DFT results

r2SCAN+U+rVV10 predicts that Cr(NH3)4ICl2 (C2/m) has a magnetic moment per atom of 0.00 μB/atom. r2SCAN+rVV10 predicts that Sb-121 Mossbauer data on BaSb2Cl12 (P1) has an average isomer shift relative to InSb of 4.50 mm/s. r2SCAN+rVV10 gives KFe4HC13O13 (Cc) a single-crystal elastic constant C46 of 1.1 GPa. DFT-r2SCAN predicts that BaPd4Ga8 (I4/mmm) has a Ba 5d PDOS at E_F (states/eV/Ba atom) of 0.51, a Pd 4d PDOS at E_F (states/eV/Pd atom) of 0.26, a Ga 4s PDOS at E_F (states/eV/Ga atom) of 0.077 and a Ga 4p PDOS at E_F (states/eV/Ga atom) of 0.22. DFT-r2SCAN predicts that Ti2Cr (I4/mmm) has a magnetic moment per atom of 0.00 μB/atom. r2SCAN+rVV10 gives Li2InSbBr6 (R-3) an energy separation between the two highest valence bands of 1.68 eV. DFT-r2SCAN predicts that GeS (Fddd) has an energy separation between the two highest valence bands of 0.06 eV. DFT-r2SCAN predicts that Cr2N (P-31m) has a plasma frequency of 2.27 eV, a square root of the mean-square Fermi velocity of 2.21 ×10⁵ m/s, a product of electrical resistivity ρ and carrier mean free path λ of 23.0 ×10⁻¹⁶ Ω m², a min. plasma freq. of 2.11 eV, a Drude plasma energy (maximum over directions) of 2.56 eV and a ρ × λ (best axis) of 18.3 ×10⁻¹⁶ Ω m².